Simulation summary

PBEsol predicts that BaAg2GeSSe3 (Cm, no. 8) (-2.25% [100] uniaxial strain) has a volume per atom of 25 Å³/atom.
r2SCAN predicts that CrMo2Mn6Si3 (C2/m) has a volume per atom of 11 Å³/atom.
PBEsol+U+D3 gives AuBiO2 (P21/m, no. 11) a volume per atom of 17 Å³/atom.
PBEsol gives ordered InP0.375Sb0.625 (Cm, no. 8) (ordered Cm structure with 54% unlike-atom pairs) a volume per atom of 31 Å³/atom.
PET-OMat-S (machine-learned potential) gives Co4Ni3Ga (I4/mmm) (-0.5% biaxial strain in the (001) plane) a volume per atom of 11 Å³/atom.
LAK gives ordered Al0.5Ga0.5N (P3m1, no. 156) a volume per atom of 11 Å³/atom.
PBEsol gives In6PSb5 (Pmmm, no. 47) a volume per atom of 25 Å³/atom.
r2SCAN+rVV10 gives C2H2Cl4 (P21/c) (at 0.5 GPa) a volume per atom of 17 Å³/atom.
HSE06 predicts that Cu6Si (R-3m, no. 166) has a volume per atom of 12 Å³/atom.
PBEsol predicts that In2RuAlO6 (R-3, no. 148) has a volume per atom of 11 Å³/atom.
PET-OMat-S (machine-learned potential) gives Pb3Au2Zn2P4 (P-3m1, no. 164) a volume per atom of 22 Å³/atom.
r2SCAN predicts that Zr3Sb4 (I4/mmm, no. 139) has a volume per atom of 24 Å³/atom.